| Formula | Space group | System | Functional | Remark | Conduction band minimum below the vacuum level [eV] | experimental value |
|---|---|---|---|---|---|---|
| ordered GaSe0.5S0.5 | P6_3mc | sheet, 2 layers | PBE+D3(BJ) | doubtful | 3.73 | - |
| (010) ordered Sc0.4In0.4Al0.2N surface | Imm2 | 9.2 Å film | DFT (LDA) | - | 3.59 | - |
| S1 Zn1 | - | (110) film, about 10 Å thick, with Te for the outermost S | HSEsol | - | 3.16 | - |
| (11-20) ordered Cd0.5Hg0.5Se0.5Te0.5 surface | P3m1 | 6.7 Å film | DFT-PBE | - | 4.07 | - |
| Hf2 Se6 Zr1 | P-31m | sheet, 2 layers | PBE+D3(BJ) | - | 5.10 | - |
| (11-20) In1 Li1 S2 surface | R3m | 7.5 Å film | DFT-PBEsol | - | 3.92 | - |
| B1 N1 | Fmm2 | sheet, 3 layers | rev-vdW-DF2 | - | 2.08 | B1 N1 (cubic, F-43m): electron affinity = -0.3 eV |
| (10-10) wurtzite BP surface | - | 5.5 Å film | DFT-PBE | - | 4.52 | - |
| massicot (PbO) | - | sheet, 1 layer | HSE03 | - | 1.82 | - |
| (11-20) CuPt-ordered In0.5Ga0.5Sb surface | - | 9.1 Å film | DFT-PBEsol | - | 4.03 | - |
| (11-20) As1 Sb1 Sn1 Zn1 surface | R3m | 10.6 Å film | PBE+D3(BJ) | - | 4.43 | - |
| Bi1 Sb1 Se1 Te2 | R3m | sheet, 1 layer | PBEsol+D3(BJ) | doubtful | 4.44 | - |
| Ga1 N1 | - | (110) film, about 8 Å thick, with In for the outermost Ga | LAK | - | 4.49 | - |
| I3 In2 Tl1 | - | sheet | DFT-PBE | - | 2.66 | - |
| Pb1 Se1 | - | (110) film, about 9 Å thick, with Ge for the outermost Pb | DFT-PBEsol | - | 4.62 | - |
| Mg2Cl3Br | P-6m2 | (11-20) surface, 4.3 Å film | DFT (LDA) | - | 3.74 | - |
| (001) B1 PbS surface | - | 18.0 Å film | DFT (LDA) | - | 3.81 | PbS (Fm-3m): electron affinity = 4.6 eV (300 K) |
| (010) ordered Na0.5Li0.5H2N surface | Fdd2 | 8.4 Å film | PBEsol+D3(BJ) | - | 1.69 | - |
| Br1 Re3 Se2 Te2 | P-1 | sheet, 1 layer | HSE06@PBE | - | 4.79 | - |
| (11-20) Pb1 S1 Se1 Sn1 surface | R3m | 8.4 Å film | DFT (r2SCAN) | - | 3.46 | - |
| (11-20) CuPt-ordered GaAs0.5Sb0.5 surface | R3m | 8.3 Å film | DFT-PBEsol | - | 4.01 | - |
| WSSe | P3m1 | sheet, 1 layer | DFT-PBEsol | doubtful | 4.03 | - |
| (010) ordered In0.8Al0.2P0.6Sb0.4 surface | Cm | 8.5 Å film | revPBE+D3(BJ) | - | 3.74 | - |
| Br2 Nb1 S2 | P-1 | sheet, 2 layers | r²SCAN+D3(BJ) | - | 3.99 | - |